At the LDA level, RhPt2Zn in Cmmm (-1.5% biaxial strain in the (001) plane) shows an average DOS within approximately ±0.2 eV of the Fermi level of 0.747 states/eV per atom, an avg. Fermi velocity v_F of 5.151 10⁵ m/s and an average in-plane stress (tensile positive) of -7.330 GPa.

According to HSE06+BSE, trigonal Be3Zn3S5Se in P3m1 (biaxially strained by +2% in the (0001) plane, cell otherwise fixed) has a 589 nm refractive index with excitonic contributions included of 2.509.

At the revTPSS level, tetragonal BaMnGa2Ge in P4/mmm (biaxially strained by +2.4% in the (100) plane, cell otherwise fixed) shows an average DOS within approximately ±0.2 eV of the Fermi level of 0.454 states/eV per atom.

At the MS2 level, rhombohedral SrMgSe2 in R3m shows an atomic volume of 25 A^3/atom.

At the PBEsol level, orthorhombic gadolinium scandate (+3% uniaxial deformation along [100]) shows a total magnetic moment per atom of 1.4 μ_B/atom.

At the rMS-RPBEl level, half-Heusler TiPtGe in F-43m (-1% uniaxial strain along [111]) shows an atomic volume of 18 A^3/atom.

At the rev-vdW-DF2 level, trigonal InSiS3 in P-31m shows an atomic volume of 22 A^3/atom.

According to optB88-vdW, tetragonal Tl2GeS in I-42d has an E_f of 0.0 eV per atom.

At the r²SCAN level, cubic Pb2AlTaO6 in Fm-3m (P = 4.5 GPa) shows an atomic volume of 12 A^3/atom.

According to r²SCAN, Y4GaSi3 in Cm (remark: without LO-TO splitting) has a top zone-centre optical mode of 327 cm^-1.

At the r²SCAN level, tetragonal YPd2Ge2 in I4/mmm shows an E_f of -0.8 eV per atom.

According to OFR2, cubic TiPdCuIn in F-43m has an E_f of -0.4 eV per atom.